Computed values

Al3 Ga1 N3 Sb1 (P3m1) was studied in r2SCAN+rVV10, where its formation energy equals -1.09 eV/atom.